Calculated properties

Q: What does PBEsol give for tetragonal Nb5CrMn4 in P4/mmm, No. 123?
A: The net magnetic moment μ is 0.03 μB per atom.

Q: What does BEEF-vdW give for cubic Mo3Fe in Pm-3n, No. 223?
A: The net magnetic moment μ is 0.56 μB per atom.